RhPS4 (space group P-1, no. 2), at 300 K / r2SCAN+rVV10 / cubic anharmonic force as a percentage of the harmonic force at classical thermal displacements 15 / four-phonon share of heat-carrying phonon scattering in per cent 7 / percentage of κ_lat carried by phonon coherences 1
TiGe2O6 (space group C2/c), at 600 K / r²SCAN / lattice thermal conductivity (k_L) 1.9 W/m·K / lattice thermal conductivity without isotope scattering 1.9 W/m·K / lattice thermal conductivity of a polycrystal with 100 nm grains 1.8 W/m·K / lattice thermal diffusivity 0.64 mm²/s / C_V per unit volume 2.89 MJ/(m³ K) / heat-capacity-weighted phonon–phonon linewidth in per cent of frequency 6.8